Calculated properties

Ru(0001) with adsorbed cyclo-CH2CH2CH2CH2CH2CH2CH2CH2 by detailed balance with unit sticking on rev-vdW-DF2 (remark: this method missed its lab check on binding energies) → log10 of the desorption rate constant in s⁻¹ (200 °C) 7.6, log10 of the desorption rate constant in s⁻¹ (300 °C) 9.2, log10 of the desorption rate constant in s⁻¹ (400 °C) 10.2
AlCl* on Mo(321) by detailed balance with unit sticking on r2SCAN+rVV10//rev-vdW-DF2 (remark: the same calculation in rev-vdW-DF2 missed its lab check on binding energies) → log10 of the desorption rate constant in s⁻¹ (200 °C) -27.8, log10 of the desorption rate constant in s⁻¹ (300 °C) -20.1, log10 of the desorption rate constant in s⁻¹ (400 °C) -14.8
H2 on the Si-terminated (111) surface of C54-phase TiSi2 by detailed balance with unit sticking on rev-vdW-DF2 (remark: this method missed its lab check on binding energies) → log10 of the desorption rate constant in s⁻¹ (200 °C) 11.3, log10 of the desorption rate constant in s⁻¹ (300 °C) 11.2, log10 of the desorption rate constant in s⁻¹ (400 °C) 11.2
SiCl3I bound to the silicon-terminated (10-11) face of hexagonal-phase MoSi2 by detailed balance with unit sticking on optB88-vdW//rev-vdW-DF2 (remark: the same calculation in rev-vdW-DF2 missed its lab check on binding energies) → log10 of the desorption rate constant in s⁻¹ (200 °C) 10.4, log10 of the desorption rate constant in s⁻¹ (300 °C) 11.4, log10 of the desorption rate constant in s⁻¹ (400 °C) 12.1